Computed values

| Compound | Space group | System | Method | Remark | Length of the most stretched Ru–Si bond at 35% shear strain [angstrom] |
|---|---|---|---|---|---|
| RuSi | Pm-3m, no. 221 | sheared along [100] on (001), cell otherwise free to relax | r²SCAN | past the first instability in r2SCAN | 2.922 |